[r2SCAN] CoRu2 (No. 164): crystal density = 11.34 g/cm3, decomposition energy (negative if stable) = 85 meV/atom, cohesive energy = 5.69 eV/atom, D(EF) = 0.87 per eV per atom
[r2SCAN] FeGa2N3 (Cmc21): crystal density = 5.74 g/cm3, decomposition energy (negative if stable) = 71 meV/atom, cohesive energy = 4.53 eV/atom